formula & space group & case & functional & elastic Debye temperature [K] & lab value \\
\hline
GaAl2N2As & I-4m2 & - & PBEsol & 490.9 & - \\
NaCl-type ScS & - & - & r2SCAN & 514.0 & - \\
YMg & R-3m & - & PBEsol & 274.1 & - \\
B$_2$PSb & R3m, No. 160 & - & PBEsol & 629.9 & - \\
GaInN$_2$ & R3m, No. 160 & - & PBEsol & 456.6 & - \\
WTiN & R3m, No. 160 & - & PBEsol & 408.7 & - \\
NiAs-type PtSn & P63/mmc & at 6 GPa & PBEsol & 239.3 & - \\
wurtzite AlN & P63mc & at 1.5 GPa & PBEsol & 915.8 & AlN (wurtzite, P63mc) at ambient pressure: Debye temperature 962 K (for T < 300 K) \\